Compound, Symmetry, Theory, Result
CaAuAl, Pnma, DFT-r2SCAN, ρ × λ (worst axis) 28.1 ×10⁻¹⁶ Ω m²
Cu2Zn3Al, Fddd, DFT-r2SCAN, bare intraband plasma frequency ħω_p 7.95 eV; lowest bare plasma energy over all polarisations 7.39 eV; lowest plasmon energy 14.16 eV; negative of the ratio of the real to the imaginary part of the permittivity at 633 nm 0.85; solar absorptivity of the opaque material 23 %; visible light transmission (VLT) through a 10 nm film 16 %